First-principles data

crystal  space group  functional  result
Li3Ag  Fm-3m, no. 225  DFT-PBE  volume 17 Å³ per atom
W2SSe3  P3m1  DFT (LDA)  formation energy -0.7 eV per atom